Simulation summary

Formula  System  Theory  Remark  Stable charge across the gap of Si0.5Ge0.5 [e]
Ge dangling bond (backed by two Si and one Ge) with added H near the interface of SiO2 on relaxed Si0.5Ge0.5(001)  1.4 Å into the Si0.5Ge0.5 from interface 1  HISS  one site in one model; shallow levels aren't counted; a lower structure may be missing  0.00